Simulation summary

Ag2Au2SiSe4 [I222] by r²SCAN+rVV10 => magnetic moment 0.0 μB per atom
RuIr2ZnGa2Ge2 [Pnn2] by DFT-PBEsol => magnetic moment 0.0 μB per atom
RhVO4 [Pnc2] by r²SCANh => magnetic moment 0.0 μB per atom
YAgTe2 [P-421m] by DFT (r2SCAN) => magnetic moment 0.0 μB per atom
Ca3LaTa4C2N6 [R-3m] by DFT (r2SCAN) => magnetic moment 0.0 μB per atom
TiC2 [C2/c] by DFT (r2SCAN) => magnetic moment 0.0 μB per atom
YPtSbO6 [P312] by DFT-PBEsol => magnetic moment 0.0 μB per atom
CsTaMoReTe3 [P2_1/m] by DFT (r2SCAN) => magnetic moment 0.0 μB per atom
Li2VO3 [C2/m] by r²SCANh => magnetic moment 0.0 μB per atom
ScMgRuAu [F-43m] by DFT-PBEsol => magnetic moment 0.0 μB per atom
LaAlTeO6 [P312] by hybrid DFT (HSE06) => magnetic moment 0.0 μB per atom
ZnBiAs [P4_12_12] by DFT (r2SCAN) => magnetic moment 0.0 μB per atom
CaThH4 [P4/mmm] by DFT-PBEsol => magnetic moment 0.0 μB per atom
Ag2TiO3 [Cmcm] by r²SCAN+U => magnetic moment 0.0 μB per atom
Ag4CdSi2Te7 [C2] by DFT (r2SCAN) => magnetic moment 0.0 μB per atom
RbBiO3 [Pm-3m] by DFT (r2SCAN) => magnetic moment 0.0 μB per atom
TiTa10Nb3C7 [P3m1] by DFT (r2SCAN) => magnetic moment 0.0 μB per atom
MgNi2Si [Fm-3m] by DFT-PBEsol => magnetic moment 0.0 μB per atom
Ba2WO4 [I4/mmm] by DFT (r2SCAN) => magnetic moment 0.0 μB per atom
MoTeSe [Pnnm] by r²SCAN+rVV10 => magnetic moment 0.0 μB per atom
Li2SiO3 [C2/m] by DFT (r2SCAN) => magnetic moment 0.0 μB per atom
Ba10HgPtV6O24 [P3m1] by r²SCAN+U => magnetic moment 0.0 μB per atom
ordered Hf0.5Zr0.5IrSb [P-4m2] by DFT (r2SCAN) => magnetic moment 0.0 μB per atom
pyrite-type SnO2 by r²SCAN+rVV10 => magnetic moment 0.0 μB per atom
PbSiF6 [P-1] by r²SCAN+rVV10 => magnetic moment 0.0 μB per atom
ZnPbP8 [P2_1/m] by DFT (r2SCAN) => magnetic moment 0.0 μB per atom
AlNbO3 [P-6m2] by r²SCAN+rVV10 => magnetic moment 0.0 μB per atom
KBaYWO6 [P4/nmm] by DFT (r2SCAN) => magnetic moment 0.0 μB per atom
Al5Nb3O12 [Cmcm] by r²SCAN+rVV10 => magnetic moment 0.0 μB per atom
ordered AlGe0.5Si0.5Te [R3m] by r²SCAN+rVV10 => magnetic moment 0.0 μB per atom
Sc2TcCu [Fm-3m] by DFT (r2SCAN) => magnetic moment 0.0 μB per atom
LiCaN [Pca2_1] by DFT (r2SCAN) => magnetic moment 0.0 μB per atom